Computed values

a collision-limit estimate on PBE0-D3(BJ) predicts that the gas-phase reaction WCl4(NMe2)2 → WCl3(NMe2)2 + Cl (remark: not checked against measurements) has a log₁₀ of the upper-bound high-pressure-limit rate coefficient in s⁻¹ at 400 °C of -1.7.
r²SCAN predicts that Au in Fm-3m, cubic (sheared along [1-10] on (111), cell otherwise free to relax) (remark: so low a stress is rough, and there may be a later peak) has a true shear stress τ at γ = 9.4% of 0.63 GPa, a true shear stress τ at γ = 10.5% of 0.60 GPa and a true shear stress τ at γ = 14% of 0.48 GPa.
r2SCAN+rVV10 on rescaled rev-vdW-DF2 geometries gives an interstitial S atom beneath the Nb(110) surface (1.6 S atoms/nm², lowest-energy site 2.15–4.3 Å below the surface) (remark: the same calculation in rev-vdW-DF2 missed its lab check on pure metals) an energy of absorption of sulfur with respect to gaseous H2S minus H2 (negative when exothermic) of -0.82 eV and a ΔE relative to on-surface S of 2.73 eV.
r2SCAN-D4/SMD//B3LYP-D4 gives the HF2⁻-induced splitting of the Ge–O bond in a water-solvated germanium silicate cluster (GeF3-OSi(OH)3) (explicit solvation by 3 further H2O, 1 mol dm⁻³ etchant, by an associative mechanism) (remark: this method missed its lab check; the change with temperature is unreliable) a base-10 logarithm of the per-bond Eyring rate in s⁻¹ at 80 °C and an etchant concentration of 1 mol L⁻¹ of 7.0.
HSE06 on r2SCAN geometries gives an In atom (bonded to 4 O; 2.80 Å from the defect) at interstitial H (charge +1; as a hydroxyl; nearest metals Zn at 2.4 Å, In at 2.6 Å, In at 2.8 Å, In at 2.8 Å and In at 3.4 Å) in amorphous InZnO_x (In/Zn = 2/1) (remark: such values missed their lab check, which had only other elements; a learned potential made the glass; includes a lasting rearrangement of the glass) a C_Q(¹¹⁵In) of -307 MHz.
r²SCAN gives a Zn atom (bonded to 4 O; 3.10 Å from the defect) at interstitial H (charge -1; as H on metal; nearest metals Zn at 1.6 Å, Zn at 1.8 Å, Ga at 2.5 Å, Zn at 3.1 Å and In at 3.2 Å) in amorphous indium gallium zinc oxide with an atomic ratio of In:Ga:Zn = 1:3:6 (remark: not checked against measurements; a learned potential made the glass; usually not the lowest form at this charge; without the cell's charged background, about 0.2 eV higher per unit of positive charge; with the core hole its sign may differ) an initial-state Zn 1s core-level shift (CLS) from the mean Zn binding energy in the defect-free film of -0.10 eV and an initial-state ΔBE(Zn 1s) vs. the same atom without the defect of 0.14 eV.
optB88-vdW//rev-vdW-DF2 predicts that the cleavage of CH3O* into CH3* and O* on Al/Cu-terminated η2-CuAl(001) (setting with b shortest and a longest) (remark: the same calculation in rev-vdW-DF2 missed its lab check) has a transition-state energy relative to the adsorbed reactant of 1.50 eV.
HSE06 on r2SCAN geometries predicts that α-Ga2O3:Hf (R-3c) with Hf_Ga on 6.25% of Ga sites, 2.6×10²¹ cm⁻³ (periodic dopants in charge state q = 0, undoped lattice parameters from r2SCAN, w/o SOC) (remark: this method missed its lab check) has a calculated band gap change of the undoped host at the same electron concentration in a jellium background of -0.249 eV, an optical mass of the pristine host at the same free-electron density with compensating jellium of 0.492 m_e and a bare plasma energy of the jellium-doped host at the same electron density of 2.70 eV.
r2SCAN with a full core hole predicts that an O atom (neighbours In at 2.06 Å (which has 5 O), In at 2.07 Å (5 O), In at 2.15 Å (6 O)) in amorphous indium gallium zinc oxide with an atomic ratio of In:Ga:Zn = 3:2:1 (defect-free, melt-quenched sample 8, broadened by 1 eV, energy scale aligned to the experimental peak of ZnO) (remark: not checked against measurements; a learned potential made the glass) has an O K-edge XANES peak height (absolute cross section, peak 1 of 4) of 0.84 Mb, a X-ray absorption cross-section σ at the 2nd of 4 O K-edge peaks of 0.79 Mb, a σ_abs at the 3rd of 4 O K-edge peaks of 0.64 Mb and a photoabsorption cross-section σ at O K-edge peak 4 of 4 of 0.36 Mb.
rev-vdW-DF2 predicts that an interstitial O atom beneath the Ru(10-10) surface (weakest-bound O at 4.3 atoms/nm² (3/cell), most stable subsurface site at depth ≤ 2.15 Å, others still adsorbed) has a maximum host-atom displacement induced by all O atoms in the cell of 1.09 angstrom and a host-lattice strain energy per cell due to all O atoms of 2.35 eV.
DD-r2SCAN predicts that a scandium–vacancy defect pair (Sc(Hf)–V(O)) in m-HfO2 (4-fold Hf-coordinated O site, mean distance 2.20 Å, total magnetic moment 0 μB for q = -1 and 1 μB for q = -2) (remark: the pair isn't bound at some charges; the host also self-traps holes; such values missed their lab check) has a vertical emission energy for recombination of a valence band hole with the defect in charge state -2 of 5.27 eV.
GGA-PBEsol gives a single W adatom on a coherently strained Ru bilayer on a substrate of Cu(111) (remark: the same calculation in r2SCAN+rVV10 missed its lab check on metal adatoms; the adatom is partly embedded, or the surface buckles under it; probably depends on the cell's size; the added element's arrangement is assumed) an adatom adsorption energy, E_ads = E(slab+atom) − E(slab) − E(atom) of -9.212 eV.
HSE06 predicts that V_O near the HfO2/Si(001) interface (a-HfO2, 6.5 Å from interface 1 = upper Si(001) surface in contact with HfO2) (remark: one site in one model; shallow levels aren't counted; a lower structure may be missing) has an equilibrium charge state at E_F = E_VBM of Si of 2 e and a thermodynamically stable charge state for E_F at the Si CBM of 1 e.
DD-RSH-CAM gives H on O's site in B-Nb2O5 in C2/c (on the 8f site with 2 Nb neighbours at a mean 1.94 Å) (remark: this method missed its lab check) a donor ionization energy (+1/0) of 0.71 eV.
HSE06 predicts that silicon substituted for carbon near the interface of SiO2 with the (1-100) face of 4H-SiC (at a depth of 2.1 Å in the 4H-SiC from interface 2, site bound to 4 Si) (remark: one site in one model; its depth differs with its charge) has an integrated spin density in charge state +3 of 1 Bohr magnetons, a nearest-neighbour distance of the Si atom (Si–C), q = +3 of 1.856 angstrom, an IAO atomic charge of Si for the defect in charge state +3 of 0.56 e and a maximum on-site spin moment from Hirshfeld partitioning, on Si, charge state +3 of 0.42 Bohr magnetons.
r²SCAN predicts that a Ga atom (with a share of the trapped electrons; neighbours O at 1.95, 1.98, 2.05 and 2.15 Å; nearest metal Zn at 2.75 Å; 1.56 Å from the defect) at an O vacancy with one H 3.0 Å away (charge -1; as H on metal; the missing O was bonded to 1 Ga and 2 Zn; the metals nearest to the vacant site are Ga at 1.6 Å, Zn at 1.7 Å, Zn at 2.0 Å, Zn at 3.0 Å and Zn at 3.2 Å) in amorphous In-Ga-Zn oxide (In:Ga:Zn = 5:1:3) (remark: not checked against measurements; a learned potential made the glass; it may ionize in a larger cell; metals trap two of the electrons, and in HSE06 such forms are almost never as stable as charge +1; without the cell's charged background, about 0.2 eV higher per unit of positive charge; with the core hole its sign may differ) has an initial-state Ga 1s core-level shift (CLS) from the mean Ga binding energy in the defect-free film of 0.42 eV and an initial-state ΔBE(Ga 1s) vs. the same atom without the defect of 0.19 eV.
RPBE//r2SCAN+rVV10 predicts that the etch step (*O)2SiF2 + HF(g) → (*O)SiF3 + *OH (HF breaking the Si-O back bond, with a neighbouring group of the surface as the proton's relay; once the site has reacted with 1 HF) on α-cristobalite SiO2(101) surface with 4.9 NH2 groups per nm² (in-plane cell area of 1.63 nm²) (remark: not checked against measurements; the surface is metastable, as it has a lower form) has an E_ads = E(surface + reactant) − E(surface) − E(reactant) of -0.39 eV and an energy change on forming the product from the separated reactants of -0.27 eV.
RPBE predicts that Nb cluster with 5 atoms on Ir(111) (minimum-energy configuration found, non-reacted with the surface) (remark: the same calculation in r2SCAN+rVV10 missed its lab check) has an average adatom–adatom binding energy per atom of the cluster, isolated-adatom reference (positive = attractive) of -0.33 eV, an energy to remove one atom from the cluster as an isolated adatom of -0.25 eV, a per-atom energy with the bulk metal as zero of 0.14 eV, an E_b = (E_slab + n E_atom − E_cluster/slab)/n of 6.25 eV and an energy required to break up into separate 3- and 2-atom clusters on the surface of -0.16 eV.
r2SCAN+rVV10 predicts that HfO2:Gd (Pca2₁, 6.25% cation-site substitution, 1.56% of O sites vacant for charge balance) ((001)-oriented film at +1% epitaxial strain, biaxial, one Hf30Gd2O63 special quasirandom structure, uniform switching in which polar layers become spacers and vice versa) has an average relative displacement of anions and cations on polarization reversal of 0.518 angstrom and an average dynamical charge per anion along the switching path of -1.90 e.
transition-state theory with Eckart tunneling on PBE0-D3(BJ)//ωB97X-D3(BJ) gives the gas-phase ligand-exchange reaction WH2(CH3)4 + SiH4 → WH3(CH3)3 + SiH3CH3 (remark: not checked against measurements; part of the path wasn't followed, so the barrier may be higher) a log10 rate constant (cm3 molecule-1 s-1, 100 °C, high-P limit) of -20.2, a log10 rate constant (cm3 molecule-1 s-1, 200 °C, high-P limit) of -19.0, a log10 rate constant (cm3 molecule-1 s-1, 300 °C, high-P limit) of -18.2 and a log10 rate constant (cm3 molecule-1 s-1, 400 °C, high-P limit) of -17.7.
HSE06 gives a nitrogen–copper defect pair (N(O)–Cu(i)) in alpha-Al2O3 in R-3c, rhombohedral (charge +2, spin 1, about C1 symmetry, nucleus: N with 4 Al at 1.90 to 2.03 Å and 1 Cu at 1.94 Å, part of the defect, 1.94 Å from the atom with the most spin) a p-orbital spin population in the atom's PAW sphere of 0.307 electrons.
GGA-PBEsol gives the band of the C-C stretch of CH3 bonded to C (mixed with the N-C stretch of CH2 bonded to C and N; the lower in wavenumber of 2 such; 3 modes per cell) at the reacting site after the step Si-H* + Hf(NEtMe)4 → Si-Hf(NEtMe)3* + HNEtMe on Si(111), with one H on each top Si atom (1.2 nm² cell) (remark: the product may have lower forms) a harmonic vibrational frequency (intensity-weighted average) of 879 1/cm.
r²SCAN gives BAs:Te (F-43m, [Te] = 2.3×10²¹ cm⁻³, 6.25% of the As sublattice) (neutral dopants arranged periodically, cell fixed to the undoped r2SCAN cell) (remark: not checked against measurements) an average linear lattice expansion if the cell were free to relax of 0.645 %, a ratio of linear lattice strain to dopant concentration, ε/N of 2.82 Å3 and a calculated band gap change due to dopant-induced lattice strain alone of 0.020 eV.
RPBE//rev-vdW-DF2 predicts that the reaction of adsorbed HfI4 with adsorbed SiI3 to adsorbed HfI3 and adsorbed SiI4 on Si-terminated HfSi(210) (axes b < c < a) (remark: an adsorbate has partly split; close to its periodic image, so may depend on the cell's size; the barrier may be too low, as DFT didn't follow the whole path; a much lower path may exist) has an activation energy relative to the separately adsorbed reactants of 1.21 eV.
r²SCAN predicts that a selenium vacancy in zinc-blende ZnSe in F-43m, cubic (μ_tot(q = +1) = 1 μB, μ_tot(q = 0) = 0 μB) (remark: one charge is never the lowest (negative U); one vibration describes it poorly; from an extrapolated curve; such values missed their lab check) has a Huang-Rhys parameter for charge state +1, from the relaxed geometry of charge state 0 of 150.
LAK on r2SCAN geometries predicts that a Ga atom (bonded to 6 O at 1.93 to 2.34 Å) in amorphous InGaO_x (In/Ga = 1/1) (quenched sample no. 6, free of defects) (remark: such values missed their lab check; a learned potential made the glass) has a C_Q (e²qQ/h) of ⁷¹Ga of 17.7 MHz.
LAK on r2SCAN geometries gives an O atom (bonded to 1 In and 2 Ga; 3.25 Å from the defect) at an O vacancy holding one H (charge +1; as H on metal; the missing O was bonded to 3 In and 1 Ga; nearest metals Ga at 1.9 Å, In at 2.1 Å, In at 2.3 Å, In at 2.7 Å and In at 3.6 Å) in amorphous InGaO_x (In/Ga = 1/2) (remark: such values missed their lab check; a learned potential made the glass) an electric quadrupole coupling constant C_Q of the O-17 nucleus of 4.26 MHz.
rev-vdW-DF2 predicts that the reaction SiH3N(CH3)2* → N(CH3)2* + SiH3* on Co/Si-terminated CoSi(100) precovered with 1.9 (EtCp) per nm² (A = 1.56 nm²) (remark: this method missed its lab check on clean surfaces' barriers; only an estimate, as no saddle converged; the clean surface's cell may differ in width) has a ΔΔE_TS (covered − clean, each vs. gas phase) of 0.44 eV.
PBE0-D3(BJ) on r2SCAN+rVV10 geometries gives the reaction Si-O + HBr → Si-Br + H-O of one molecule with one Si-O bond in amorphous SiO2 with one OH group to six Si (modelled as Si36O75H6) (at one 1.59 Å bond picked as typical, with the attacked Si bonded to 4 O, and the leaving O to 2 Si at an angle of 172° to the bond) (remark: barely checked against measurements; the glass is a bond-switching model; probably about 0.2 eV too low, to judge by coupled cluster on molecules; the attacked bond doesn't fully break) a saddle-point energy (isolated molecule + pristine glass taken as zero) of 1.61 eV and an E_act with respect to the molecule's most favorable state next to the bond of 1.13 eV.
r²SCAN predicts that a Zn atom (bonded to 5 O; 3.82 Å from the defect) at an O vacancy holding one H (charge -1; as H on metal; the missing O was bonded to 1 In and 3 Zn; nearest metals Zn at 1.9 Å, Zn at 2.0 Å, Zn at 2.1 Å, In at 2.2 Å and Zn at 3.1 Å) in amorphous InZnO_x (In/Zn = 1/3) (remark: such values missed their lab check; a learned potential made the glass; it may ionize in a larger cell; metals trap two of the electrons, and in HSE06 such forms are almost never as stable as charge +1) has a ⁶⁷Zn quadrupole coupling constant (C_Q) of 24.9 MHz and an asymmetry parameter η of the electric field gradient tensor of 0.45.
r2SCAN+rVV10 predicts that a substrate-free ZrO2 film 6 cation layers thick, cut parallel to the (-111) plane of the monoclinic P21/c crystal (with 2 H2O taken up on each face, doped with 1 Ti for Zr per 44 Å² cell, dopants in the outermost cation layer) (remark: not checked against measurements) has a solution energy E_sol referenced to rutile-phase TiO2 and monoclinic ZrO2 of 0.202 eV per Ti.
LAK on r2SCAN geometries gives an O atom (bonded to 2 In and 1 Ga; 3.15 Å from the defect) at two interstitial H from a split H2 (charge 0; as one H on metal and a hydroxyl; the metals nearest to either H are Zn at 1.6 Å, Zn at 1.9 Å, Ga at 2.3 Å, Zn at 2.5 Å and In at 2.7 Å) in amorphous indium gallium zinc oxide with an atomic ratio of In:Ga:Zn = 3:1:2 (remark: such values missed their lab check; a learned potential made the glass; includes a lasting rearrangement of the glass) an electric quadrupole coupling constant C_Q of the O-17 nucleus of 3.46 MHz.